{"formula": "alpha-alumina", "sg": "R3̄c, #167", "case": "Hf_Al-Y_Al complex, charge 0, spin 1/2, about C3 symmetry, nucleus: O with 3 Al at 1.81 to 1.96 Å and 1 Y at 2.09 Å, 4.05 Å from the atom with the most spin, mean of 3 alike", "xc": "hybrid DFT (HSE06)", "¹⁷O isotropic hyperfine coupling constant [MHz]": -1.57, "A_dip(¹⁷O) (A∥ = A_iso + 2A_dip) [MHz]": -0.83, "quadrupolar coupling constant χ of oxygen-17 [MHz]": 3.31, "asymmetry parameter η": 0.75, "integrated spin magnetization in the atom's Voronoi volume [electrons]": 0.007, "local p-channel spin population (PAW-sphere projection) [electrons]": 0.002}